Simulation summary

| Crystal | Symmetry | Case | Method | Remark | Result |
|---|---|---|---|---|---|
| tetragonal Cu2SrTe2 | No. 139 | -1.2% axial strain in the [100] direction | PET-MAD-S 1.6+D3(BJ) (machine-learned potential) | - | energy relative to the unstrained cell 1.088 meV/atom; uniaxial stress, positive in tension -1.249 GPa |
| orthorhombic Al3GaSb3As | No. 25 | (100) biaxial strain, ε = -1.5% | r²SCAN | - | energy relative to the unstrained cell 4.997 meV/atom; mean in-plane stress, positive in tension -1.953 GPa |
| orthorhombic MgRb2CsBr5 | No. 71 | (100) biaxial strain, ε = -0.75% | mBEEF | - | energy relative to the unstrained cell 0.654 meV/atom; mean in-plane stress, positive in tension -0.284 GPa |
| tetragonal InCuSe2 | No. 115 | (001) biaxial strain, ε = -1.5% | PET-OMAD-S+D3(BJ) (machine-learned potential) | - | energy relative to the unstrained cell 1.819 meV/atom; mean in-plane stress, positive in tension -0.826 GPa |
| rhombohedral VInO2 | No. 166 | strained +4.5% in shear between [0001] and [1-100] | PET-OMat-S (machine-learned potential) | - | energy relative to the unstrained cell 2.731 meV/atom; shear stress 1.260 GPa |
| trigonal Zn2Au2Ba3As4 | No. 164 | +3% strain along [1-100], no Poisson relaxation | HSE | - | energy relative to the unstrained cell 8.280 meV/atom; uniaxial stress, positive in tension 2.999 GPa |
| NaCl-type MgSe | - | -4.5% strain along [111], no Poisson relaxation | GGA-PBEsol | - | energy relative to the unstrained cell 16.71 meV/atom; uniaxial stress, positive in tension -5.960 GPa |
| cubic IrNaCs2Cl6 | No. 225 | +1.6% axial strain in the [110] direction | GGA-PBEsol | - | energy relative to the unstrained cell 0.631 meV/atom; uniaxial stress, positive in tension 0.469 GPa |
| K3TaSeTe3 | R3m | +1.6% uniaxial strain along [1-100] | MACE-MPA-0 (machine-learned potential) | - | energy relative to the unstrained cell 0.340 meV/atom; uniaxial stress, positive in tension 0.184 GPa |
| rhombohedral Zn3BeS4 | No. 160 | +0.8% axial strain in the [1-100] direction | GGA-PBEsol | - | energy relative to the unstrained cell 0.362 meV/atom; uniaxial stress, positive in tension 0.808 GPa |
| cubic Ni4RhTa | No. 216 | under biaxial strain of +1.5% in the (001) plane, other dimensions fixed | SevenNet-0 (machine-learned potential) | - | energy relative to the unstrained cell 8.015 meV/atom; mean in-plane stress, positive in tension 6.786 GPa |
| tetragonal InTi3 | No. 139 | +2% axial strain in the [001] direction | MACE-MPA-0 (machine-learned potential) | - | energy relative to the unstrained cell 2.155 meV/atom; uniaxial stress, positive in tension 1.985 GPa |
| rhombohedral GePTe3 | No. 148 | (0001) biaxial strain, ε = +3% | vdW-DF3-opt2 | - | energy relative to the unstrained cell 11.70 meV/atom; mean in-plane stress, positive in tension 2.110 GPa |
| tetragonal BeSe | No. 129 | +1% axial strain in the [100] direction | rVV10 | - | energy relative to the unstrained cell 0.658 meV/atom; uniaxial stress, positive in tension 1.131 GPa |
| 2H-WTe2 | P63/mmc | -1.6% uniaxial strain along [0001] | rVV10 | - | energy relative to the unstrained cell 1.117 meV/atom; uniaxial stress, positive in tension -0.874 GPa |
| tetragonal Al4P3As | No. 121 | +1.2% axial strain in the [001] direction | DFT-LDA | - | energy relative to the unstrained cell 0.762 meV/atom; uniaxial stress, positive in tension 1.020 GPa |
| tetragonal HgCdS2 | No. 122 | (100) biaxial strain, ε = +1.5% | optB88-vdW | - | energy relative to the unstrained cell 1.230 meV/atom; mean in-plane stress, positive in tension 0.493 GPa |
| 1T-PtS2 | P-3m1 | +1.5% biaxial strain in the (10-10) plane | SevenNet-l3i5+D3(BJ) (machine-learned potential) | - | energy relative to the unstrained cell 2.793 meV/atom; mean in-plane stress, positive in tension 1.652 GPa |
| trigonal Pb2Cu2ScCa | No. 164 | (0001) biaxial strain, ε = +0.5% | r2SCAN+SOC | doubtful | energy relative to the unstrained cell 0.402 meV/atom |
| monoclinic InY5N6 | No. 10 | under biaxial strain of +2.4% in the (010) plane, other dimensions fixed | r2SCAN+D3(BJ) | - | energy relative to the unstrained cell 20.31 meV/atom; mean in-plane stress, positive in tension 9.061 GPa |
| α-As2Te3 | - | -4.5% axial strain in the [001] direction | rVV10 | - | energy relative to the unstrained cell 6.572 meV/atom; uniaxial stress, positive in tension -1.508 GPa |
| trigonal InScYN3 | No. 156 | under biaxial strain of -3% in the (0001) plane, other dimensions fixed | PET-OMAD-S (machine-learned potential) | - | energy relative to the unstrained cell 33.74 meV/atom; mean in-plane stress, positive in tension -15.23 GPa |
| tetragonal Ca4RbKCs2Sb4 | No. 107 | -1.5% strain along [100], no Poisson relaxation | MACE-MPA-0 (machine-learned potential) | - | energy relative to the unstrained cell 1.166 meV/atom; uniaxial stress, positive in tension -0.618 GPa |
| B19 TiPt | Pmma | -1% biaxial strain in the (001) plane | MACE-MPA-0 (machine-learned potential) | - | energy relative to the unstrained cell 3.096 meV/atom; mean in-plane stress, positive in tension -3.232 GPa |